DFT results

α-VO(SO4) [P4/n], at 300 K | r2SCAN+U+rVV10 | median phonon mean free path for heat conduction: 35 nm | median heat-carrier speed: 3.4 km s⁻¹ | τ_median of heat-conducting phonons: 8.6 ps
double perovskite IrLuSr₂O₆, for T = 300 K | DFT-r2SCAN | median phonon mean free path for heat conduction: 23 nm | median heat-carrier speed: 2.6 km s⁻¹ | τ_median of heat-conducting phonons: 8.4 ps
GdSeO₃Cl [Pnma, #62], for T = 300 K | DFT-r2SCAN | median phonon mean free path for heat conduction: 17 nm | median heat-carrier speed: 2.2 km s⁻¹ | τ_median of heat-conducting phonons: 5.9 ps
Al₂SrSe₂S₂ [Cccm, #66], for T = 600 K | r2SCAN+rVV10 | median phonon mean free path for heat conduction: 11 nm | median heat-carrier speed: 2.3 km s⁻¹ | τ_median of heat-conducting phonons: 4.7 ps
NbSiO₄ [I4₁/amd, #141], for T = 600 K | DFT-r2SCAN | median phonon mean free path for heat conduction: 24 nm | median heat-carrier speed: 4.5 km s⁻¹ | τ_median of heat-conducting phonons: 4.7 ps
SrMnSbO6 [P312], at 300 K | r2SCAN+U | median phonon mean free path for heat conduction: 14 nm | median heat-carrier speed: 2.5 km s⁻¹ | τ_median of heat-conducting phonons: 5.5 ps
ordered Mg₀.₂₅Zn₀.₇₅Se [P4̄3m, #215], for T = 300 K | DFT-r2SCAN | median phonon mean free path for heat conduction: 100 nm | median heat-carrier speed: 2.1 km s⁻¹ | τ_median of heat-conducting phonons: 46 ps
W₂NdRbO₈ [C2/c, #15], for T = 300 K | DFT-r2SCAN | median phonon mean free path for heat conduction: 19 nm | median heat-carrier speed: 2.2 km s⁻¹ | τ_median of heat-conducting phonons: 8.1 ps
Sn₂RuNiNb₂ [I4̄2d, #122], for T = 300 K | DFT-r2SCAN | median phonon mean free path for heat conduction: 67 nm | median heat-carrier speed: 2.8 km s⁻¹ | τ_median of heat-conducting phonons: 21 ps
Al₂Zn₃SeS₅ [R3, #146], for T = 300 K | DFT-r2SCAN | median phonon mean free path for heat conduction: 220 nm | median heat-carrier speed: 2.7 km s⁻¹ | τ_median of heat-conducting phonons: 68 ps
RhTbO₃ [Pnma, #62], for T = 300 K | DFT-r2SCAN | median phonon mean free path for heat conduction: 24 nm | median heat-carrier speed: 2.7 km s⁻¹ | τ_median of heat-conducting phonons: 7.4 ps
antiperovskite SnCa₃O [Pm3̄m, #221], for T = 300 K | DFT-r2SCAN | median phonon mean free path for heat conduction: 13 nm | median heat-carrier speed: 2.7 km s⁻¹ | τ_median of heat-conducting phonons: 6.4 ps
Mg9Si5 [P63/m], at 300 K | DFT-r2SCAN | median phonon mean free path for heat conduction: 21 nm | median heat-carrier speed: 4.2 km s⁻¹ | τ_median of heat-conducting phonons: 4.1 ps
GaY₃S₆ [Cmc2₁, #36], for T = 600 K | DFT-r2SCAN | median phonon mean free path for heat conduction: 24 nm | median heat-carrier speed: 2.8 km s⁻¹ | τ_median of heat-conducting phonons: 7.3 ps
Sr3Fe2O4Cl2 [I4/mmm], at 300 K | r2SCAN+U | median phonon mean free path for heat conduction: 6.7 nm | median heat-carrier speed: 2.7 km s⁻¹ | τ_median of heat-conducting phonons: 3.1 ps
MgCa₂Li₄Si₂N₆ [C2/m, #12], for T = 600 K | DFT-r2SCAN | median phonon mean free path for heat conduction: 9.2 nm | median heat-carrier speed: 5.3 km s⁻¹ | τ_median of heat-conducting phonons: 1.5 ps
In₂BaSe₄ [I422, #97], for T = 600 K | r2SCAN+rVV10 | median phonon mean free path for heat conduction: 11 nm | median heat-carrier speed: 1.7 km s⁻¹ | τ_median of heat-conducting phonons: 6.4 ps
SrMnIrO6 [P312], at 600 K | r2SCAN+U | median phonon mean free path for heat conduction: 13 nm | median heat-carrier speed: 2.7 km s⁻¹ | τ_median of heat-conducting phonons: 5.3 ps
ordered Mg₀.₅Hg₀.₅O [C2/c, #15], for T = 600 K | DFT-r2SCAN | median phonon mean free path for heat conduction: 12 nm | median heat-carrier speed: 2.6 km s⁻¹ | τ_median of heat-conducting phonons: 5.6 ps
MoY₂O₆ [C2/c, #15], for T = 600 K | DFT-r2SCAN | median phonon mean free path for heat conduction: 7.6 nm | median heat-carrier speed: 2.9 km s⁻¹ | τ_median of heat-conducting phonons: 2.4 ps
diopside-type MgCaGe₂O₆, for T = 300 K | DFT-r2SCAN | median phonon mean free path for heat conduction: 11 nm | median heat-carrier speed: 3.1 km s⁻¹ | τ_median of heat-conducting phonons: 3.9 ps
NiPtO4 [Cmmm], at 300 K | r2SCAN+U | median phonon mean free path for heat conduction: 64 nm | median heat-carrier speed: 3.3 km s⁻¹ | τ_median of heat-conducting phonons: 19 ps
InBi₃Se₆ [R3m, #160], for T = 300 K | r2SCAN+rVV10 | median phonon mean free path for heat conduction: 15 nm | median heat-carrier speed: 1.4 km s⁻¹ | τ_median of heat-conducting phonons: 9.4 ps
Sr₄N₂S [Cmcm, #63], for T = 300 K | DFT-r2SCAN | median phonon mean free path for heat conduction: 9.6 nm | median heat-carrier speed: 2.3 km s⁻¹ | τ_median of heat-conducting phonons: 4.2 ps